r²SCAN run on HfTiNb2N4 in #10, biaxially strained by +1.5% in the (001) plane finished: DOS within ~0.2 eV of E_F = 0.398 states/eV per atom, strain energy per atom = 6.778 meV per atom, ⟨σ_∥⟩ (tension positive) = 6.853 GPa